{"formula": "Y4Rh3O4(OH)2Se2S2", "sg": "P-3m1", "xc": "r2SCAN+D4", "mass density [g/cm^3]": 6.08, "decomposition energy (negative if stable) [meV atom⁻¹]": 102, "DOS at the Fermi level [per eV per atom]": 0.19}